First-principles data

Ca2IrPd3Sn4 [P-4m2], Pb substituting for Sn (site 1 of 3), 1 in 16 | r2SCAN meta-GGA | substitution energy E$_{sub}$: 0.6 eV
Cu2C3S3 [P-1], Pt substituting for S (site 2 of 3), 1 in 12 | AM05 (remark: doubtful: it includes the strain energy of another functional's geometry) | substitution energy E$_{sub}$: 2.1 eV
ordered In$_{0.75}$Ga$_{0.25}$Bi [P$\bar{4}$3m], Al$_\text{Ga}$ center, 1 in 4 | PET-OMat-S (machine-learned potential) | substitution energy E$_{sub}$: 0.3 eV
Ag$_2$Ca$_3$P$_4$Zn$_2$ [P$\bar{3}$m1], Na$_\text{Ca}$ center (next to 3 Ag, 6 P and 3 Zn), 1 in 9 | r2SCAN meta-GGA | substitution energy E$_{sub}$: 1.5 eV
AlNb$_6$W [Pm$\bar{3}$], Ga$_\text{Al}$ center, 1 in 4 | HSE06 hybrid DFT | substitution energy E$_{sub}$: -0.1 eV
Pt$_3$Se$_4$ [R$\bar{3}$m], Cl$_\text{Se}$ center (site 2 of 2), 1 in 16 | r2SCAN meta-GGA (remark: doubtful: it includes the strain energy of another functional's geometry) | substitution energy E$_{sub}$: 0.1 eV
Heusler Co$_2$FeGe, Al$_\text{Ge}$ center, 1 in 8 | N12 (remark: doubtful: it includes the strain energy of another functional's geometry) | substitution energy E$_{sub}$: -0.5 eV
Pt$_2$Si [P31m], Fe$_\text{Si}$ center (9-fold site), 1 in 9 | DFT (PBEsol) | substitution energy E$_{sub}$: 2.4 eV